Simulation summary

## α-quartz SiO2 [P3221], C on Si's site next to S on O's site, charge +1, C1 symmetry, atom: the defect's C, with 3 O as neighbours
DFT (r2SCAN) results
largest eigenvalue of the on-site force-constant matrix (all other atoms held fixed): 73.1 eV/Å²
on-site force constant along the intermediate principal axis (all other atoms fixed): 70.7 eV/Å²
self-force constant along the softest principal axis with the rest of the lattice frozen: 13.9 eV/Å²

## monoclinic ZrO2 [P21/c], Ca on Zr's site next to interstitial H, charge -1, C1 symmetry, atom: the defect's H, with 1 O, 1 Ca and 1 Zr as neighbours
DFT (r2SCAN) results
largest eigenvalue of the on-site force-constant matrix (all other atoms held fixed): 36.0 eV/Å²
on-site force constant along the intermediate principal axis (all other atoms fixed): 5.29 eV/Å²
self-force constant along the softest principal axis with the rest of the lattice frozen: 2.02 eV/Å²
H − D isotopic difference in harmonic zero-point vibrational energy (ZPVE): 89 meV

## wurtzite gallium(III) nitride [P6_3mc], F_N–F_N, charge +2, C1 symmetry, atom: the defect's F with the shorter distance to its nearest Ga, with 3 Ga, 1 N and 1 F as neighbours
DFT (r2SCAN) results
largest eigenvalue of the on-site force-constant matrix (all other atoms held fixed): 9.68 eV/Å²
on-site force constant along the intermediate principal axis (all other atoms fixed): 5.72 eV/Å²
self-force constant along the softest principal axis with the rest of the lattice frozen: 3.33 eV/Å²

## beta-silicon nitride, C_Si–C_N, charge +1, C1 symmetry, atom: the defect's C nearest to N, with 3 N and 1 C as neighbours
DFT (r2SCAN) results
remark: the structure may be metastable in r2SCAN
largest eigenvalue of the on-site force-constant matrix (all other atoms held fixed): 31.8 eV/Å²
on-site force constant along the intermediate principal axis (all other atoms fixed): 25.6 eV/Å²
self-force constant along the softest principal axis with the rest of the lattice frozen: 22.7 eV/Å²

## BN [F-43m], C on N's site next to S on N's site, charge +1, Cs symmetry, atom: the defect's C, with 4 B as neighbours
DFT (r2SCAN) results
largest eigenvalue of the on-site force-constant matrix (all other atoms held fixed): 41.9 eV/Å²
on-site force constant along the intermediate principal axis (all other atoms fixed): 37.9 eV/Å²
self-force constant along the softest principal axis with the rest of the lattice frozen: 23.9 eV/Å²

## alpha-aluminum oxide [R-3c], N_O defect, charge -1, C2 symmetry, atom: the defect's N, with 4 Al as neighbours
DFT (r2SCAN) results
largest eigenvalue of the on-site force-constant matrix (all other atoms held fixed): 38.5 eV/Å²
on-site force constant along the intermediate principal axis (all other atoms fixed): 31.0 eV/Å²
self-force constant along the softest principal axis with the rest of the lattice frozen: 16.6 eV/Å²

## cubic yttria [Ia-3], Si_Y–Al_Y, charge -1, C1 symmetry, atom: the defect's Si, with 3 O as neighbours
DFT (r2SCAN) results
remark: the structure may be metastable in r2SCAN
largest eigenvalue of the on-site force-constant matrix (all other atoms held fixed): 22.5 eV/Å²
on-site force constant along the intermediate principal axis (all other atoms fixed): 16.6 eV/Å²
self-force constant along the softest principal axis with the rest of the lattice frozen: 12.8 eV/Å²

## monoclinic IGZO (InGaZnO4) [P2/m], O_i–H_i, Ga and Zn ordered in rows, charge -1, C1 but nearly Cs symmetry, atom: the defect's H, with 1 O as neighbours
DFT (r2SCAN) results
remark: the defect has a further local mode, which wasn't calculated
largest eigenvalue of the on-site force-constant matrix (all other atoms held fixed): 50.4 eV/Å²
on-site force constant along the intermediate principal axis (all other atoms fixed): 2.35 eV/Å²
self-force constant along the softest principal axis with the rest of the lattice frozen: 1.58 eV/Å²
H − D isotopic difference in harmonic zero-point vibrational energy (ZPVE): 91 meV

## 4H-silicon carbide [P6_3mc], V_C–F_C, 4H polytype, charge -1, C1 symmetry, atom: the defect's F, with 1 Si as neighbours
DFT (r2SCAN) results
largest eigenvalue of the on-site force-constant matrix (all other atoms held fixed): 29.5 eV/Å²
on-site force constant along the intermediate principal axis (all other atoms fixed): 4.62 eV/Å²
self-force constant along the softest principal axis with the rest of the lattice frozen: 3.92 eV/Å²

## hafnon (hafnium orthosilicate), H_i–P_Si, charge 0, Cs symmetry, atom: the defect's H, with 1 P as neighbours
DFT (r2SCAN) results
largest eigenvalue of the on-site force-constant matrix (all other atoms held fixed): 24.9 eV/Å²
on-site force constant along the intermediate principal axis (all other atoms fixed): 8.30 eV/Å²
self-force constant along the softest principal axis with the rest of the lattice frozen: 4.11 eV/Å²
H − D isotopic difference in harmonic zero-point vibrational energy (ZPVE): 91 meV

## B4 zinc(II) oxide, N_i defect, charge +1, Cs symmetry, atom: the defect's N, with 1 O and 2 Zn as neighbours
DFT (r2SCAN) results
largest eigenvalue of the on-site force-constant matrix (all other atoms held fixed): 56.5 eV/Å²
on-site force constant along the intermediate principal axis (all other atoms fixed): 9.97 eV/Å²
self-force constant along the softest principal axis with the rest of the lattice frozen: 1.89 eV/Å²

## diamond-cubic Ge [Fd-3m], N on Ge's site, at the measured lattice, charge -1, C3v symmetry, atom: the defect's N, with 3 Ge as neighbours
DFT (r2SCAN) results
remark: may depend on the cell's size and k-points
largest eigenvalue of the on-site force-constant matrix (all other atoms held fixed): 15.0 eV/Å²
on-site force constant along the intermediate principal axis (all other atoms fixed): 14.9 eV/Å²
self-force constant along the softest principal axis with the rest of the lattice frozen: 1.65 eV/Å²

## c-silicon, O_i–Pt_Si, charge 0, Cs symmetry, atom: the defect's O, with 2 Si as neighbours
DFT (r2SCAN) results
largest eigenvalue of the on-site force-constant matrix (all other atoms held fixed): 59.2 eV/Å²
on-site force constant along the intermediate principal axis (all other atoms fixed): 1.69 eV/Å²
self-force constant along the softest principal axis with the rest of the lattice frozen: 1.12 eV/Å²

## monoclinic HZO (HfZrO4) [Pc], H_i–Ga_Hf, polar orthorhombic phase, Hf and Zr in alternate (001) planes, charge -2, C1 symmetry, atom: the defect's H, with 1 Zr, 2 Hf and 5 O as neighbours
DFT (r2SCAN) results
remark: the structure may be metastable in r2SCAN
largest eigenvalue of the on-site force-constant matrix (all other atoms held fixed): 8.55 eV/Å²
on-site force constant along the intermediate principal axis (all other atoms fixed): 6.87 eV/Å²
self-force constant along the softest principal axis with the rest of the lattice frozen: 4.31 eV/Å²
H − D isotopic difference in harmonic zero-point vibrational energy (ZPVE): 71 meV

## ferroelectric orthorhombic hafnia, Sr_Hf–N_O, charge 0, at a 3-fold site of O, C1 symmetry, atom: the defect's N, with 1 O, 3 Hf and 1 Sr as neighbours
DFT (r2SCAN) results
largest eigenvalue of the on-site force-constant matrix (all other atoms held fixed): 30.6 eV/Å²
on-site force constant along the intermediate principal axis (all other atoms fixed): 19.6 eV/Å²
self-force constant along the softest principal axis with the rest of the lattice frozen: 6.29 eV/Å²

## Si2N2O [Cmc21], F on O's site, charge -1, C1 symmetry, atom: the defect's F, with 1 Si as neighbours
DFT (r2SCAN) results
largest eigenvalue of the on-site force-constant matrix (all other atoms held fixed): 14.7 eV/Å²
on-site force constant along the intermediate principal axis (all other atoms fixed): 5.52 eV/Å²
self-force constant along the softest principal axis with the rest of the lattice frozen: 3.02 eV/Å²